First-principles data

adatom on Co(0001), reaction Co* + 2 CH3COOH(g) → Co(CH3COO)2(g) + H2(g) at the added Co atom (originally bonded to 3 Co), 1.31 nm² slab cell by RPBE//r2SCAN+rVV10 (remark: not checked against measurements; another spin state is close in energy) → overall reaction energy per atom removed 0.68 eV
gaseous BrF5⁻, doublet, anion of: bromine pentafluoride by ωB97X-D3(BJ) → shortest Br-F distance (center to ligand) 1.856 Å, longest Br-F distance (center to ligand) 2.168 Å, smallest F-Br-F angle 89 degrees, largest F-Br-F angle 179 degrees
reaction 2 PtF6(g) + SiH2I2(g) → Pt2Si(s) + 6 F2(g) + H2(g) + I2(g) by ωB97M-V with measured sublimation enthalpies and rev-vdW-DF2's formation energy of the solid (remark: this method missed its lab check) → reaction enthalpy at 298 K 10.53 eV
gallium nitride, iron interstitial (Fe_i), charge +1, spin 3/2, about C3v symmetry, nucleus: N with 4 Ga at 1.95 to 2.00 Å, 2.47 Å from the atom with the most spin, mean of 3 alike by r2SCAN on HSE06 geometries → quadrupole coupling eQVzz/h of ¹⁴N -0.34 MHz, net spin on the atom (in its Voronoi cell) 0.032 electrons